According to DD-PBE0, Cu2InAlSe4 [I-4] (+1.5% (001) biaxial strain, out-of-plane dimension fixed) has a theoretical smallest direct gap of 1.057 eV.
At the HSE06+D3 level, Mo2SSe2Te [Pm] shows a frequency of the lowest Γ-point optical mode (negative values denote imaginary frequencies) of 108.7 cm^-1.
Measurements on unstrained SiC (3C, F-43m) find a smallest direct gap of 6.0 eV (298 K). According to LC-ωPBE, 6H-SiC (biaxially strained by +0.5% in the (10-10) plane) has a theoretical smallest direct gap of 9.163 eV.
At the optB88-vdW level, CuZnSb [Cmcm] (in the CuZnBi lattice) shows a near-Fermi-level density of states (DOS, window half-width ≈ 0.2 eV) of 0.293 states/eV per atom.
At the GGA-PBEsol level, Al4CO4 [Cmc2_1] (biaxially strained by +0.5% in the (001) plane) (remark: without LO-TO splitting) shows a highest Γ-point phonon frequency of 885 cm^-1.
At the optB88-vdW level, WSeTe [C2/m] shows a volume per atom of 24.4 Å^3/atom.
At the r2SCAN meta-GGA level, BAl2As2Sb [Pm] (remark: doubtful) shows an electron band mass of 0.34 mₑ.
At the r2SCAN meta-GGA level, Y3N2 [C2/m] shows a volume per atom of 18.4 Å^3/atom.
According to r²SCAN+rVV10+SOC, CaPdZn [Imma] has a volume per atom of 18.6 Å^3/atom.
According to GGA-PBEsol, Ag2PtF6 [R-3] has a volume per atom of 14.5 Å^3/atom.
According to r2SCAN meta-GGA, PbBe3TeSSe2 [Cm] (remark: without LO-TO splitting) has a highest Γ-point phonon frequency of 492 cm^-1.
At the PET-OMAD-S (machine-learned potential) level, RuGa2 [Fddd] (+2% (100) biaxial strain, out-of-plane dimension fixed) shows a strain-induced change in total energy of 13.52 meV/atom and an average in-plane normal stress (+ tensile, − compressive) of 7.431 GPa.